DFT results

formula  system  method  remark  result
nitrogen adatom on a clean aluminum (111) surface  coverage of 0.91 × 10¹⁴ cm⁻²  r2SCAN+rVV10  -  adsorbate-induced work-function shift, Δφ 0.07 eV; magnitude of the net Hirshfeld spin moment on the adsorbate 0.00 Bohr magnetons
Cu(acac)2 adsorbed on Al-terminated θ-CuAl2(001) precovered with 3.8 CH3 per nm²  1.83 nm² cell, acac: acetylacetonate  rev-vdW-DF2  the surface itself rearranges; it may split as it lands; the search may have missed a lower arrangement of the layer  ΔWF on adsorption -0.75 eV; highest-frequency harmonic mode of the adsorbate 3090 cm⁻¹